PBEsol predicts that CsBC in P-6m2 has a formation energy of 0.7 eV per atom.
PET-MAD-S 1.6 (machine-learned potential) gives RaPdI6 in #166 a formation energy of -1.0 eV per atom.
MACE-MPA-0 (machine-learned potential) predicts that ordered ZnS0.25Se0.75 in #8 has a formation energy of -0.7 eV per atom.
AM05 predicts that Ba2SeH2 in #139 has a formation energy of -1.1 eV per atom.